Computed values

hybrid DFT (HSE06) run on corundum Al2O3, neutral Vac_O center, q = 0 (remark: this method missed its lab check) finished: ΔEf referenced to half a gas-phase O2 molecule = 7.14 eV